AgSi (Immm, No. 71); PBEsol; volume per atom: 17.1 Å³ per atom
InSbTeO$_6$ (P312, No. 149); r2SCAN; volume per atom: 16.4 Å³ per atom